Calculated properties

- alpha-FeBiO3, Te substitutional on Bi (Te_Bi), 1 out of 6: r²SCAN+rVV10 (remark: doubtful) net spin moment of the cell 0.440 μB, largest spin moment on one atom 3.870 μB
- ZnTiF6 (zinc titanium fluoride) in No. 225, neutral interstitial Ti (Ti_i), supercell size: 32 atoms: MVS net spin moment of the cell 4 μB, largest spin moment on one atom 1.654 μB
- Zr2SrBaAs4O16 in No. 12: HSE (remark: doubtful: the cell and its end members may not have kept one structure) energy of mixing from BaZrAs2O8 and SrZrAs2O8 in the C2/m structure 3.468 meV/atom
- In4AlAs5 in I-4: MACE-MPA-0+D3(BJ) (machine-learned potential) lowest optical phonon at the zone centre (negative if imaginary) 61.03 cm⁻¹